DFT results

At the DFT (PBEsol) level, Ti4AlSiC2 [P-6m2] shows a D(E) averaged from about 0.2 eV below to about 0.2 eV above EF of 0.389 states/eV per atom, a Hill shear modulus of 124.6 GPa, a Young's modulus (Voigt–Reuss–Hill average) of 296.4 GPa, a c11 of 317.9 GPa, a c12 of 70.16 GPa and a c13 of 87.31 GPa. According to r2SCAN meta-GGA, cubic LiMgPtSn [F-43m] has a D(E) averaged from about 0.2 eV below to about 0.2 eV above EF of 0.260 states/eV per atom and a ⟨vF⟩ of 10.14 10⁵ m/s. At the HSE06 hybrid DFT level, rhombohedral PdSnS2 [R-3m] shows a D(E) averaged from about 0.2 eV below to about 0.2 eV above EF of 0.424 states/eV per atom and a ⟨vF⟩ of 6.482 10⁵ m/s. At the r2SCAN meta-GGA level, hexagonal Ti3ZnAl3Si2 [P-62m] (on the lattice of Sc3ZnAl3Si2) shows a D(E) averaged from about 0.2 eV below to about 0.2 eV above EF of 0.574 states/eV per atom, a near-EF spin polarization of 19.46 % and a maximum local spin moment of 0.367 μ_B.